Simulation summary

Compound & Space group & Method & Calculated smallest direct gap [eV] & lab value \\
\hline
La$_{2}$O$_{3}$ & Pnma, no. 62 & HSE06 & 4.118 & La2O3 (C-form, Ia-3): optical gap = 5.6 eV (film, onset of strong absorption, UV absorption edge) \\